{"formula": "rhombohedral MgCd₃Zn₂O₆", "sg": "R3, no. 146", "case": "neutral O vacancy (site 1 of 4), 24-atom cell, from the pure elements", "xc": "MS1", "remark": "doubtful: it includes the strain energy of another functional's geometry", "energy of formation [eV]": 2.0}
{"formula": "trigonal RbFeS₂O₈", "sg": "P-3, no. 147", "case": "N replacing O (4-fold site), 1 in 24", "xc": "r²SCAN", "remark": "not the ground state", "unit-cell parameter a [Å]": 4.886, "cell parameter along the c axis [Å]": 8.374, "mean dopant–nearest-neighbour distance [Å]": 1.543, "relative change in volume per atom [%]": 1.229}
{"formula": "tetragonal Ni₂AuIn₂", "sg": "P4/mbm, no. 127", "xc": "r²SCAN", "unit-cell parameter a [Å]": 6.921, "cell parameter along the c axis [Å]": 3.341, "theoretical density [g/cm^3]": 11.29, "mean distance to the closest neighbouring atom [Å]": 2.600, "shortest interatomic distance [Å]": 2.549}
{"formula": "beta-CsBiS2", "sg": "P21/c", "case": "(001) surface, 3.6 Å film", "xc": "PBEsol+D3(BJ)", "remark": "doubtful: it includes the strain energy of another functional's geometry", "specific surface energy [J m⁻²]": 0.4}
{"formula": "Ba2ZnSi2O7", "sg": "C2/c", "case": "H substituting for O (site 4 of 4), 1 in 14", "xc": "SevenNet-l3i5 (machine-learned potential)", "ΔE_sub [eV]": 5.1}
{"formula": "delafossite PdCoO₂", "sg": "R-3m, no. 166", "case": "Te replacing Co, 1 in 7", "xc": "r²SCAN", "near-Fermi-level density of states (DOS, window half-width ≈ 0.4 eV) [states/eV per atom]": 0.403}
{"formula": "rhombohedral Al₆Ge₅", "sg": "R-3c, no. 167", "case": "Ni replacing Al, 1 in 24", "xc": "LDA", "remark": "doubtful: it includes the strain energy of another functional's geometry", "ΔE_sub [eV]": 0.8}
{"formula": "cubic Ti₄Co₁₆Cu₃Ni", "sg": "P-43m, no. 215", "xc": "r²SCAN", "remark": "doubtful", "formation energy [eV per atom]": -0.1}
{"formula": "TiMo2Ga2", "sg": "P4/mbm", "case": "(100) surface, 13.3 Å film", "xc": "LDA", "remark": "doubtful: it includes the strain energy of another functional's geometry", "specific surface energy [J m⁻²]": 3.0}
{"formula": "orthorhombic Zr₃ZnO(110) slab", "sg": "Cmcm, no. 63", "case": "12.9 Å film", "xc": "BEEF-vdW", "remark": "doubtful: it includes the strain energy of another functional's geometry", "specific surface energy [J m⁻²]": 1.8}
{"formula": "SrPdP", "sg": "Amm2", "xc": "MACE-MPA-0 (machine-learned potential)", "θD from elastic constants [K]": 293.8}
{"formula": "hexagonal lithium sodium carbonate (NaLiCO₃)", "sg": "P-62m, no. 189", "case": "N replacing O (5-fold site), 1 in 18", "xc": "HSE06", "unit-cell parameter a [Å]": 8.305, "cell parameter along the c axis [Å]": 3.391, "mean dopant–nearest-neighbour distance [Å]": 1.307, "relative change in volume per atom [%]": 0.789}
{"formula": "Ta5Cu", "sg": "C2/m", "case": "(110) surface, 9.6 Å film", "xc": "SevenNet-l3i5 (machine-learned potential)", "specific surface energy [J m⁻²]": 2.3}
{"formula": "Ti5GeSi2", "sg": "Fmmm", "case": "neutral Ti vacancy (11-fold site), 32-atom cell", "xc": "HSE06", "near-Fermi-level density of states (DOS, window half-width ≈ 0.4 eV) [states/eV per atom]": 0.692}
{"formula": "rhombohedral Pd₂AgSn₄", "sg": "R-3m, no. 166", "case": "Ga replacing Sn (10-fold site), 1 in 16", "xc": "vdW-DF-cx", "near-Fermi-level density of states (DOS, window half-width ≈ 0.4 eV) [states/eV per atom]": 0.388}
{"formula": "Sc2Pt2Ga3Al", "sg": "Cm", "case": "(010) surface, 10.5 Å film", "xc": "HSE06", "near-Fermi-level density of states (DOS, window half-width ≈ 0.2 eV) [states/eV per atom]": 0.349}
{"formula": "ZrCoGe", "sg": "P4/nmm", "case": "(100) surface, 9.5 Å film", "xc": "r²SCAN", "near-Fermi-level density of states (DOS, window half-width ≈ 0.2 eV) [states/eV per atom]": 0.642}
{"formula": "rhombohedral BaLaTe₂", "sg": "R-3m, no. 166", "case": "Se replacing Te, 1 in 14", "xc": "PBEsol", "ΔE_sub [eV]": -0.6}
{"formula": "tetragonal ordered Mg₀.₇₅Cd₀.₁₂₅Zn₀.₁₂₅S", "sg": "P4/mmm, no. 123", "case": "neutral Mg vacancy (site 2 of 3), 32-atom cell", "xc": "TASK", "remark": "doubtful: the moment doesn't fit the electron count, so bands are partly filled on this k-mesh", "net spin magnetization integrated over the cell [Bohr magnetons]": 1.606, "maximum local spin moment [Bohr magnetons]": 0.128}
{"formula": "6H-silicon carbide", "case": "Mg replacing Si (site 3 of 3), 1 in 24", "xc": "LDA", "remark": "doubtful: it includes the strain energy of another functional's geometry", "ΔE_sub [eV]": 4.3}
{"formula": "trigonal Ge₂As₂Te₅", "sg": "P-3m1, no. 164", "case": "W replacing As, 1 in 8", "xc": "LDA", "remark": "doubtful: the moment doesn't fit the electron count, so bands are partly filled on this k-mesh", "net spin magnetization integrated over the cell [Bohr magnetons]": 2.637, "maximum local spin moment [Bohr magnetons]": 1.287}
{"formula": "monoclinic ordered Hf₀.₅Ti₂.₅Rh₄In", "sg": "P2/m, no. 10", "xc": "HSE06", "remark": "doubtful: it includes the strain energy of another functional's geometry", "ΔE_mix vs. R-3m Hf₃Rh₄In and R-3m Ti₃Rh₄In [meV atom⁻¹]": 17.91}
{"formula": "Mg3Cd2Zn3O8", "sg": "Pm", "case": "Al substituting for Zn (site 3 of 3), 1 in 6", "xc": "PBEsol", "theoretical maximum bandgap in the neighbourhood of the Fermi energy [eV]": 0.762, "theoretical energy separation between the highest filled and lowest empty states [eV]": 0.000}
{"formula": "tetragonal Co₈Si(110) slab", "sg": "I4/mmm, no. 139", "case": "20.8 Å film", "xc": "AM05", "near-Fermi-level density of states (DOS, window half-width ≈ 0.2 eV) [states/eV per atom]": 1.231, "spin polarization around the Fermi energy [%]": -62.48, "maximum local spin moment [Bohr magnetons]": 1.642}
{"formula": "monoclinic K₂AgAuS₂(010) slab", "sg": "C2/m, no. 12", "case": "12.6 Å film", "xc": "r²SCAN", "specific surface energy [J m⁻²]": 0.2}
{"formula": "tetragonal Ba₂Ag₃Se₂S₂", "sg": "I4/mmm, no. 139", "xc": "r²SCAN", "volume per atom [Å^3/atom]": 25}
{"formula": "orthorhombic IrBiS(100) slab", "sg": "Pca2₁, no. 29", "case": "12.3 Å film", "xc": "HSE06", "theoretical direct gap Eg,dir [eV]": 0.777}
{"formula": "triclinic RhAgP₂O₈", "sg": "P-1, no. 2", "xc": "PBEsol", "remark": "doubtful: it relaxed to a cell whose proportions differ from the given one's by over 8%", "near-Fermi-level density of states (DOS, window half-width ≈ 0.4 eV) [states/eV per atom]": 0.500, "spin polarization around the Fermi energy [%]": -2.20, "maximum local spin moment [Bohr magnetons]": 0.137}
{"formula": "Pd2Ni", "case": "(001) film, about 12 Å thick ({110} on the underlying cubic axes), with Cu for the outermost Pd", "xc": "PBEsol", "mean distance to the closest neighbouring atom [Å]": 2.528, "thickness between the outermost atoms [Å]": 10.39, "shortest interatomic distance between a substituted site and the remainder of the film [Å]": 2.447}
{"formula": "cubic potassium hexafluoronickelate(IV) (K₂NiF₆)", "sg": "Fm-3m, no. 225", "case": "(111)-oriented surface, 14.0 Å film", "xc": "r2SCAN+rVV10", "electron affinity (EA) [eV]": 5.6}
{"formula": "tetragonal TiAgAuGa", "sg": "P4/nmm, no. 129", "xc": "LDA", "near-Fermi-level density of states (DOS, window half-width ≈ 0.4 eV) [states/eV per atom]": 0.819, "spin polarization around the Fermi energy [%]": -0.30, "maximum local spin moment [Bohr magnetons]": 0.102}
{"formula": "Y₂FeGa₆", "case": "(111) slab, about 15 Å thick (on the ordered crystal's own axes)", "xc": "LDA", "near-Fermi-level density of states (DOS, window half-width ≈ 0.2 eV) [states/eV per atom]": 0.515, "spin polarization around the Fermi energy [%]": -23.45, "maximum local spin moment [Bohr magnetons]": 1.722}